With rVV10, we obtain for AlGaF6 in No. 148 a mixing energy relative to GaF3 and AlF3 in the R-3c structure of 5.951 meV/atom.
Calculations on the Ruddlesden-Popper barium orthoplumbate (001) surface (19.9 Å thick film) with PBE0@PBE yield a calculated smallest valence-to-conduction band gap at the same k-point of 3.473 eV.
Calculations on the TiWGe2Si2 (110) surface in No. 22 (8.2 Å thick film) with LDA yield a work function φ of 4.29 eV.
Calculations on Zr10AlGaSn6 in No. 162 with PET-MAD-S 1.6 (machine-learned potential) yield a mixing energy relative to Zr5AlSn3 and Zr5GaSn3 in the P63/mcm structure of 1.203 meV/atom.
With HSE06, we obtain for alpha-antimony telluride a calculated smallest valence-to-conduction band gap at the same k-point of 0.346 eV.
Calculations on the (100) surface of Fe2AlB2 in Cmmm (7.2 Å film) with PBEsol yield a net magnetization of 0.39 μB per atom.
Calculations on the Ga3InN4 (010) surface in No. 8 (8.3 Å thick film) with LDA yield a VBM depth below vacuum of 5.78 eV.
Calculations on a neutral Pd vacancy in PdAu in R-3m (under +0.75% of biaxial strain in the (0001) plane ({111} on the underlying cubic axes), 32-atom cell) with PBEsol yield an average outward displacement of the defect's nearest neighbors of -0.027 Å and a displacement d_max of the most displaced host atom of 0.050 Å.
Measurements on SnO (P4/nmm) find a formation enthalpy of -286.2 kJ/mol, or -1.483 eV/atom (298 K). Calculations on α-tin monoxide with r2SCAN+rVV10 yield a ΔH_f of -1.43 eV per atom.
Calculations on HfTiS2Se2 in No. 6 with LDA yield a V/N of 20.5 A^3/atom.
Calculations on the neutral As self-interstitial in Ga2AlAs3 in No. 156 (vs. pure elements, 24 atoms/cell) with PBEsol yield a formation energy of 3.29 eV.
Calculations on the lithium manganese arsenate (100) surface in No. 82 (12.4 Å thick film) with PBE yield a VBM depth below vacuum of 6.05 eV.